Computed values

Task: estimate the DFT-r2SCAN result for Nb2FeSi2 in Immm.
Answer: Nb 4d electron count per atom (filled states) 4.4, EF-referenced center of mass of the occupied Nb 4d partial DOS -2.65 eV, Fe 3d electron count per atom (filled states) 6.9, EF-referenced center of mass of the occupied Fe 3d partial DOS -2.42 eV, Si 3p electron count per atom (filled states) 2.9 and EF-referenced center of mass of the occupied Si 3p partial DOS -4.25 eV

Task: estimate the r²SCAN+rVV10 result for La₃GeTe₂ in No. 15.
Answer: La 5d electron count per atom (filled states) 2.1, La 4f electron count per atom (filled states) 0.2, EF-referenced center of mass of the occupied La 4f partial DOS -2.02 eV, Ge 4s electron count per atom (filled states) 1.4, EF-referenced center of mass of the occupied Ge 4s partial DOS -7.71 eV and Ge 4p electron count per atom (filled states) 3.1